Task: estimate the LDA result for I substituting for Se (next to 3 Cu and 1 Ge) in Cu2GeSe3 (Cmc21) (1 in 18).
Answer: calculated occupied-unoccupied gap 0.000 eV

Task: estimate the HISS result for Ag2CdSnSTe3 (Cm, No. 8).
Answer: calculated occupied-unoccupied gap 1.017 eV

Task: estimate the HSE result for the In_Sn defect in Mg8SiSn3 (Pm-3m, No. 221) (substituted fraction x = 1/6).
Answer: calculated occupied-unoccupied gap 0.000 eV

Q: What does HSE give for the Se_Sb defect (site 1 of 2) in Zn2Sn2AsSb3 (C2, No. 5) (substituted fraction x = 1/12)?
A: The calculated occupied-unoccupied gap is 0.000 eV.

Q: What does GGA-PBEsol give for PbFe2HfO6 (Amm2, No. 38) (remark: not the ground state)?
A: The calculated occupied-unoccupied gap is 0.163 eV and the calculated largest energy gap near the Fermi level is 0.240 eV.

Task: estimate the r²SCAN result for the Cl_i⁰ defect in BaZnCl4 (Pbcn, No. 60) (cell size N_atoms = 24) (remark: doubtful).
Answer: calculated occupied-unoccupied gap 1.169 eV

Task: estimate the SCAN+rVV10 result for In3NP2 (Cm, No. 8).
Answer: calculated occupied-unoccupied gap 0.000 eV

Task: estimate the PBEsol+D3(BJ) result for the Bi_S defect in silver thioarsenate (I-42m, No. 121) (substituted fraction x = 1/32) (remark: doubtful: the moment doesn't fit the electron count, so bands are partly filled on this k-mesh).
Answer: calculated occupied-unoccupied gap 0.000 eV